Au-In compound AuIn [P4/mmm], (110) surface, 10.4 Å film by revPBE+D3(BJ) (remark: doubtful) → electronic DOS in a window of about ±0.2 eV centered on the Fermi energy 0.289 states/eV per atom
Ta-W-Mo compound TaW2Mo [Cmm2], (010) surface, 6.8 Å film by DFT (PBEsol) → E_vac − E_F 4.84 eV